We ran GGA-PBEsol on a substitutional Cd impurity at the Zn site (site 2 of 3) in Ca2Pt3PdZn4 in P-4m2 (1 out of 16) and found that its substitution energy is 0.46 eV.